Formula; Space group; System; Functional; Remark; Result
Cs₄PBr; No. 166; neutral vacancy on the cesium sublattice (next to 1 Br, 6 Cs and 3 P), 24-atom cell; LDA; -; density of states within about 0.4 eV of the Fermi level 0.395 states/eV per atom
AgLi₅AlSn intermetallic; No. 160; neutral antisite silver on the tin sublattice, 32-atom cell; PBEsol; -; density of states within about 0.4 eV of the Fermi level 0.343 states/eV per atom
iron aluminum hydride (Fe₃AlH); No. 221; -; PBEsol; -; "density of states within about 0.4 eV of the Fermi level 0.756 states/eV per atom; spin polarisation near the Fermi level -63.71 %; largest spin moment on one atom 2.053 μB"
NbWCN; No. 51; substitutional molybdenum impurity at the tungsten site, 12.5% Mo; PBE; -; density of states within about 0.4 eV of the Fermi level 0.261 states/eV per atom
B8 AlAs; -; neutral interstitial aluminum, 72-atom cell; revPBE+D3(BJ); -; density of states within about 0.4 eV of the Fermi level 0.158 states/eV per atom
B2 MgAg; No. 221; substitutional indium impurity at the magnesium site, 1 in 16; r2SCAN; -; density of states within about 0.4 eV of the Fermi level 0.266 states/eV per atom
Ru₂FeSn intermetallic; No. 225; neutral vacancy on the ruthenium sublattice, 32-atom cell; r²SCAN+rVV10; -; "density of states within about 0.4 eV of the Fermi level 0.479 states/eV per atom; spin polarisation near the Fermi level 26.58 %; net spin moment of the cell 33.65 μB; largest spin moment on one atom 3.278 μB"
CaHfAg₂Sn₄ intermetallic; No. 123; -; PBEsol; -; density of states within about 0.4 eV of the Fermi level 0.438 states/eV per atom
tantalum titanium silicide (Ta₃Ti₅Si₈); No. 25; -; PBE; -; density of states within about 0.4 eV of the Fermi level 0.593 states/eV per atom
Ga4PbSi; R3m; Cd substituting for Pb, 1 in 4; AM05; -; density of states within about 0.4 eV of the Fermi level 0.396 states/eV per atom
hafnium zirconium titanium nitride (HfZrTiN₃); No. 156; substitutional phosphorus impurity at the nitrogen site (next to 3 Hf and 3 Zr), 16.7% P; r2SCAN; -; density of states within about 0.4 eV of the Fermi level 0.345 states/eV per atom
trigonal PtBi₂; No. 157; -; WC; -; density of states within about 0.4 eV of the Fermi level 0.427 states/eV per atom
Sn₃SiGe₄; No. 215; substitutional antimony impurity at the tin site, 1 in 12; PBE; doubtful; density of states within about 0.4 eV of the Fermi level 0.142 states/eV per atom
bismuth tantalum sulfide (BiTaS₄); No. 187; -; optB88-vdW; -; density of states within about 0.4 eV of the Fermi level 0.627 states/eV per atom
tantalum molybdenum sulfide (TaMoS₄); No. 187; substitutional bromine impurity at the sulfur site (next to 3 Mo), 1 in 16; LDA; -; density of states within about 0.4 eV of the Fermi level 0.397 states/eV per atom
NbSi2; P3112; Zr substituting for Nb, 1 in 9; r2SCAN; -; density of states within about 0.4 eV of the Fermi level 0.286 states/eV per atom
SrCu₂Ga intermetallic; No. 166; substitutional cadmium impurity at the gallium site, 25% Cd; LDA; -; density of states within about 0.4 eV of the Fermi level 0.459 states/eV per atom
silver lead oxide (Ag₅Pb₂O₆); No. 162; -; r²SCAN+SOC; -; density of states within about 0.4 eV of the Fermi level 0.096 states/eV per atom
WMo₂ intermetallic; No. 164; under +1.2% of biaxial strain in the (0001) plane ({111} on the underlying cubic axes); LDA; -; density of states within about 0.4 eV of the Fermi level 0.619 states/eV per atom
In₂Ga₄AsSb₅; No. 6; substitutional tin impurity at the antimony site (site 4 of 5), 10% Sn; PBEsol; -; density of states within about 0.4 eV of the Fermi level 0.124 states/eV per atom
Au2In3Sn; R3m; neutral In interstitial, 24-atom cell; RPBE; doubtful; density of states within about 0.4 eV of the Fermi level 0.324 states/eV per atom
AgCu₅Sn₂ intermetallic; No. 38; substitutional cobalt impurity at the copper site (site 1 of 3), 1 in 20; LDA; -; density of states within about 0.4 eV of the Fermi level 0.325 states/eV per atom
iridium tungsten oxide (IrWO₅); No. 38; substitutional niobium impurity at the tungsten site, 1 in 4; r2SCAN; -; density of states within about 0.4 eV of the Fermi level 0.240 states/eV per atom
TaMoSe₃S; -; nanosheet; LDA; -; "density of states within about 0.4 eV of the Fermi level 0.513 states/eV per atom; energy of mixing from TaMoSe4 and TaMoS4 as such sheets -10.59 meV/atom"